PBEsol on r²SCAN geometries predicts that Ni on Mo's site in MoP (P-6m2) (rich limits set by the pure elements or spontaneous vacancies, ignoring other compounds) (remark: not checked against measurements) has a Ni impurity formation energy in the Mo-rich limit, referenced to bulk Ni of 1.58 eV and a Ni impurity formation energy in the P-rich limit, referenced to bulk Ni of 0.06 eV.

HSE06 predicts that substitutional tantalum on the zirconium site neighboring substitutional yttrium on the zirconium site in m-ZrO<sub>2</sub> (charge state -1, total spin 1/2, approximate point group C1) has a total net spin on oxygen atoms of 0.24 electrons, a total net spin on tantalum atoms of 0.65 electrons, a total net spin on yttrium atoms of 0.00 electrons and a total net spin on zirconium atoms of 0.11 electrons.

rev-vdW-DF2 gives a 5-atom Zn nanocluster on the (0001) face of 4H-SiC, with one hydrogen atom bound to each outermost silicon atom (lowest-energy isomer identified, without surface reaction) (remark: the same calculation in r2SCAN+rVV10 missed its lab check; a larger cell may hold a lower, longer shape) an energy per atom to break the cluster up completely into isolated adatoms on the surface of 0.16 eV, an energy to remove one atom from the cluster as an isolated adatom of 0.17 eV, a ΔE per atom relative to bulk metal of 0.85 eV, an E<sub>b</sub>/n relative to isolated gas-phase atoms (positive = bound) of 0.25 eV and a fragmentation energy, N → 3 + 2 atoms, both fragments adsorbed of 0.49 eV.

CCSD(T)//ωB97X-D3(BJ) gives gas-phase e⁻ + BBr<sub>3</sub>(OC4H8) → BBr<sub>3</sub> + [OC4H8]⁺ + 2 e⁻ (thf: tetrahydrofuran) (remark: not checked against measurements) a 0 K thermochemical limit for the reaction of 10.29 eV.

ωB97M-V//r²SCAN+rVV10 predicts that the reaction Hf* + 4 F* + 4 HCl(g) → Hf vacancy + HfCl4(g) + 4 HF(g) at a top Hf atom (originally bonded to 6 F) on (-111) HfF<sub>4</sub> (1.78 nm² supercell) (remark: r2SCAN+rVV10 missed its lab check on which materials etch) has a total reaction energy per atom removed of 3.70 eV.

r²SCAN gives a Zn atom (bonded to 4 O at 1.95 to 2.16 Å) in non-crystalline Ga-Zn oxide of metal composition Ga:Zn = 1:5 (no defects, quench #5) (remark: such values missed their lab check; a learned potential made the glass) a zinc-67 quadrupolar coupling C_Q of 27.1 MHz and an EFG asymmetry parameter η of 0.40.

HSE06-D3(BJ)//r²SCAN+rVV10 predicts that the ligand transfer F* + Hhfac → hfac* + HF, which hands hfac to a top Si atom (originally bonded to 3 N and 1 F) on β-Si<sub>3</sub>N<sub>4</sub>(0001) facet functionalized with F at 6.0/nm² and NH at 6.0/nm² (1.50 nm² supercell) (remark: r2SCAN+rVV10 missed its lab check on barriers) has an E(TS) − E(adsorbed state) of 2.27 eV, an E<sub>TS</sub> relative to the separated reactants of 1.75 eV, a reverse reaction barrier with the products still adsorbed of 1.30 eV and a maximum energy climb along the path through desorption, from any state to a later one of 2.27 eV.

HSE06 on r²SCAN+rVV10 geometries gives vacancy-compensated Ca-substituted B1-AlN (dopant cation fraction 12.5%, 4.17% of N sites empty) (zero pressure, one Al<sub>42</sub>Ca<sub>6</sub>N<sub>46</sub> SQS) (remark: this method missed its lab check) a theoretical bandgap energy (counting any defect levels) of 2.7 eV.